Simulation summary

* InGaZnO₄ (amorphous, low density, 5.53 g/cm³), In atom (bonded to 5 O at 2.11 to 2.17 Å), non-defective cell, melt-quench realization 4: r2SCAN (remark: such values missed their lab check, which had only other elements; a learned potential made the glass) C_Q (e²qQ/h) of ¹¹⁵In 181 MHz, electric field gradient asymmetry parameter 0.60
* Al3Hf (I4/mmm), interstitial Al, D022 structure: r²SCAN + transition-state theory with r²SCAN vibrations (remark: this method missed its lab check on diffusion in compounds) log10 D_d ∥ c (defect diffusivity in cm²/s, T = 300 °C) -13.4
* Al/Ta co-substituted Pca2₁ ZrO₂ (Al on 3.12% of cation sites, Ta on 3.12% of cation sites), zero pressure, one Zr₃₀AlTaO₆₄ SQS: LDA (remark: not checked against measurements) cell length a 5.209 Å, cell length b 4.998 Å, lattice constant c 5.018 Å
* Ir(CH₂CHCH₂)₃* + O* → Ir(CH₂CHCH₂)₂(CH₂CCH₂)* + OH* on Ir(111): optB88-vdW//rev-vdW-DF2 (remark: this method puts whole depositions too far uphill) reaction energy with each species adsorbed separately -2.50 eV
* HF on Mo(110): optB88-vdW//rev-vdW-DF2 (remark: the same calculation in rev-vdW-DF2 missed its lab check on binding energies) harmonic Gibbs free energy of adsorption at 10 Pa and 200 °C 0.61 eV, harmonic Gibbs free energy of adsorption at 10 Pa and 300 °C 0.81 eV, harmonic Gibbs free energy of adsorption at 10 Pa and 400 °C 1.00 eV
* Al–ligand bond cleavage in adsorbed Al(CH₃CH(CH₂)CH₃)3Br yielding surface-bound Al(CH₃CH(CH₂)CH₃)2Br and CH₃CH(CH₂)CH₃ fragments on Al-terminated Al₃Ti(110): RPBE//rev-vdW-DF2 (remark: this method puts whole depositions too far uphill) reaction energy with each species adsorbed separately -0.22 eV
* tetragonal La₂MgCu₂ (P4/mbm), r2SCAN lattice parameters and atomic positions: r2SCAN average carrier speed at the Fermi level 3.66 ×10⁵ m/s
* gas-phase complex formed between Al(CH₃)₃ and SiH₃NHSiH₃ before they react to yield Al(N(SiH₃)₂)(CH₃)₂ and CH₄, singlet; second reactant: a molecular model of an imide bridge; surface modeled: silicon nitride: PW6B95-D3(BJ)//ωB97X-D3(BJ) (remark: not checked against measurements) 298 K enthalpy referenced to the isolated reactants -71.0 kJ/mol
* 4-layer stack of BN in Ab Bc Ab Bc stacking, sites labeled bottom to top, uppercase for anions, external vertical field D/ε0, upward taken as positive, frozen geometry, potential in the vacuum above minus that below, external linear potential removed: rev-vdW-DF2 (remark: not checked against measurements) potential step ΔV under a vertical field of 2 V/nm 1808.4 mV
* electron-induced cleavage of a free Hf(OH)₃ molecule into neutral Hf(OH)₂, the OH⁺ fragment ion and 2 outgoing electrons: r²SCAN-D4//ωB97X-D3(BJ) (remark: not checked against measurements) thermochemical reaction threshold ΔE(0 K) 18.85 eV
* a-SiO₂ with 4.1 surface OH sites per nm², band of the bend of OH bonded to Si (the lower in wavenumber of 2 such; one mode per cell) at the reacting site after the step O-H* + SiMe3(NMe2) → O-SiMe2(NMe2)* + CH4, in-plane cell area of 1.5 nm²: r²SCAN+rVV10 (remark: such values missed their lab check in r2SCAN+rVV10; one small patch, and a learned potential made the glass; noisy force constants; the product may have lower forms) harmonic normal-mode frequency 1066 1/cm
* pair of neutral C and Cr atoms in vacuum, spin treatment: unrestricted, state: lowest found: scalar-relativistic Hartree-Fock (remark: unlike r2SCAN's) difference between the numbers of majority- and minority-spin electrons at 0.4 Å 2, difference between the numbers of majority- and minority-spin electrons at 0.45 Å 2, difference between the numbers of majority- and minority-spin electrons at 0.9 Å 4, difference between the numbers of majority- and minority-spin electrons at 1.3 Å 4, difference between the numbers of majority- and minority-spin electrons at 1.4 Å 4